{"compound": "W(110)/w-Al₀.₆₇Sc₀.₃₃N(0001)/W(110) capacitor in short circuit", "system": "8 cation planes thick, ordered alloy with zigzag chains of the rarer cation, bcc W strained to fit the film, abrupt single-domain model, planes counted from the interface that the polarization points away from", "method": "r²SCAN+rVV10", "remark": "not checked against measurements", "average cation Bader charge in cation layer 1 [e]": 2.18, "average cation Bader charge in cation layer 2 [e]": 2.22, "average cation Bader charge in cation layer 3 [e]": 2.22, "average cation Bader charge in cation layer 4 [e]": 2.22, "average cation Bader charge in cation layer 5 [e]": 2.22, "average cation Bader charge in cation layer 6 [e]": 2.22}
{"compound": "hydroxylated hexagonal La₂O₃(0001) (10.0 OH/nm²)", "system": "surface O atom (bonded to H and 2 La, and to Hf of the adsorbate; level with the adsorbate-free surface's top heavy atom) beside the adsorbed product of the step O-H* + O-Hf(NEtMe)3* → (O)2Hf(NEtMe)2* + HNEtMe (earlier: Hf(NEtMe)4 binds at O-H and loses NEtMe as HNEtMe), areal coverage of 0.83 per square nanometer", "method": "HSE06 ΔSCF on r²SCAN+rVV10 geometries", "remark": "its lab check passed, but had no case like this; one of several forms of this termination; the surface is metastable, as it has a lower form; the product may have lower forms; a little less sure, as it converged slowly", "O 1s core-level binding energy (CLBE, from the surface's pre-adsorption vacuum level, aligned to one measured peak) [eV]": 534.88}
{"compound": "gas-phase reaction Ir(iPr-amd)(CO)2 → Ir(CO)2 + iPr-amd", "system": "iPr-amd: N,N'-diisopropylacetamidinato", "method": "a collision-limit estimate on CCSD(T)//PBE0-D3(BJ)", "remark": "not checked against measurements; spin-orbit coupling is treated only roughly", "log₁₀ of the upper-bound high-pressure-limit rate coefficient in s⁻¹ at 200 °C": -29.1, "log₁₀ of the upper-bound high-pressure-limit rate coefficient in s⁻¹ at 300 °C": -20.6, "log₁₀ of the upper-bound high-pressure-limit rate coefficient in s⁻¹ at 400 °C": -14.6}
{"compound": "Br⁻ formation from gaseous LaBr₃ by electron-induced ion-pair dissociation, leaving LaBr₂⁺", "method": "ωB97M-V//ωB97X-D3(BJ)", "remark": "not checked against measurements", "thermodynamic threshold (T = 0 K) [eV]": 7.35}
{"compound": "gas-phase dissociative electron attachment e⁻ + SiCl(NMe2) → Si(NMe2) + Cl⁻", "method": "PBE0-D3(BJ)//ωB97X-D3(BJ)", "remark": "not checked against measurements", "thermodynamic threshold (T = 0 K) [eV]": 0.93}
{"compound": "SiH₂F₂(ads) → SiH₂F(ads) + F(ads) on C54-TiSi₂(131) (Si/Ti termination, a < b < c)", "method": "optB88-vdW//rev-vdW-DF2", "remark": "the same calculation in rev-vdW-DF2 missed its lab check", "intrinsic activation energy of the surface step, from the adsorbed reactant [eV]": 0.09, "transition-state level on the energy profile, with the gas-phase reactant as zero [eV]": -1.10}
{"compound": "dissociative ionization of gaseous Cd(OH) by electron impact yielding Cd⁺ + OH + 2 e⁻", "method": "B2GP-PLYP-D3(BJ)//ωB97X-D3(BJ)", "remark": "not checked against measurements", "thermodynamic threshold (T = 0 K) [eV]": 10.17}
{"compound": "tungsten", "space_group": "Im3̄m", "system": "unsupported Ø 0.47 nm nanowire with [111] axial orientation, made, 3-atom repeat unit, axial transport at 300 K", "method": "PBEsol on rescaled r²SCAN geometries", "remark": "not checked against measurements; functionals differ widely on its moments", "Sharvin conductance [G₀]": 6.99, "G_ballistic/A [×10¹⁵ S/m²]": 3.14, "Sharvin conductance per unit area relative to the bulk value": 3.29, "electrical conductivity normalized to the bulk value for the same constant relaxation time": 2.09}
{"compound": "amorphous WO₃ slab model of tungsten native oxide with 4.1 OH/nm² relative to an amorphous SiO₂ slab with 4.1 OH/nm²", "system": "initial uptake of RuO4 with no inhibitor, under 10 Pa of precursor", "method": "transition-state theory on rev-vdW-DF2//r²SCAN+rVV10 (no better than guessing on published processes)", "remark": "this method missed its lab check on sticking probabilities; first steps on ideal surfaces, not a film's selectivity; one patch of a glass that a learned potential made; the limits are for a further step that takes 1 s or no time; the slab has a lower form; this approach missed its lab check on selectivity; uptake on oxidised W may be too low", "lower limit of log10(uptake rate on oxidized W / uptake rate on SiO₂) at 150 °C": -9.4, "lower limit of log10(uptake rate on oxidized W / uptake rate on SiO₂) at 250 °C": -9.8, "lower limit of log10(uptake rate on oxidized W / uptake rate on SiO₂) at 350 °C": -10.1, "upper end of the estimated range of log10 of the oxidized W to SiO₂ uptake rate ratio at 150 °C": 12.0, "upper end of the estimated range of log10 of the oxidized W to SiO₂ uptake rate ratio at 250 °C": 12.0, "upper end of the estimated range of log10 of the oxidized W to SiO₂ uptake rate ratio at 350 °C": 12.0}
{"compound": "surface reaction SiCl₃I_ads → SiCl₃_ads + I_ads on NiSi(111), Ni/Si termination", "method": "harmonic transition-state theory on RPBE//rev-vdW-DF2", "remark": "the reactant is unbound in this method, so this means little", "log10 of the forward rate coefficient in s⁻¹ at 200 °C": 5.8, "log10 of the forward rate coefficient in s⁻¹ at 300 °C": 7.0, "log10 of the forward rate coefficient in s⁻¹ at 400 °C": 7.8}
{"compound": "conversion of the ring substituent C(CH)(CH₃) to C(C)(CH₃) in adsorbed cyclo[C(C(CH)(CH₃))CHCHC(CH₂)CHCH], with release of H* onto Ru(0001)", "method": "r²SCAN+rVV10//rev-vdW-DF2", "remark": "the same calculation in rev-vdW-DF2 missed its lab check", "intrinsic activation energy of the surface step, from the adsorbed reactant [eV]": 0.26}
{"compound": "gaseous Ru(acac)⁻", "system": "quintet, anion of: (acetylacetonato)ruthenium", "method": "r²SCAN-D4//ωB97X-D3(BJ)", "remark": "the triplet is spin-contaminated, so the true gap may differ much", "E(triplet) − E(quintet) [eV]": 0.32}
{"compound": "palladium", "space_group": "Fm3̄m", "system": "γ-line for a rigid shift of 1/6[112̄] on the (111) plane", "method": "LDA on r²SCAN geometries", "remark": "not checked against measurements", "γ_us (normal relaxation only) [mJ/m²]": 271, "γ-surface energy at the full slip vector, atoms relaxed only perpendicular to the slip plane [mJ/m²]": 181}
{"compound": "silicon-I", "system": "Re_Si, charge state +1, S = 1, approximately T_d symmetry", "method": "DD-PBE0 on HSE06 geometries", "net spin magnetization summed over all Re sites [electrons]": 1.48, "net spin magnetization summed over all Si sites [electrons]": 0.52}
{"compound": "cleavage of the Si-N bond in Si(NH₂)₃-N(SiH₃)₂ (Si3N4 cluster model) by aqueous HF in the presence of HCl", "system": "associative mechanism, 3 additional explicit waters, preformed etchant complex at 1 mol/L", "method": "PBE0-D3(BJ)/SMD//B3LYP-D4", "remark": "this method missed its lab check; probably overstates the barrier, as another protonated group would leave first; ωB97M-V's Si-N barriers are far below those from measured etch rates", "Δ‡G at 25 °C (greatest increase from the reactants or any preceding local minimum) [kJ/mol]": 75.6, "log10 of the Eyring rate constant per bond (s⁻¹) at 25 °C and 1 M preassociated etchant": -0.5}
{"compound": "gaseous IrCp(thf)⁻", "system": "quartet, in loosely held pieces, anion of: (cyclopentadienyl)(tetrahydrofuran)iridium", "method": "ωB97M-V//ωB97X-D3(BJ)", "remark": "a ground state's spin is unsure", "doublet–quartet electronic energy gap (E_D − E_Q) [eV]": 0.12}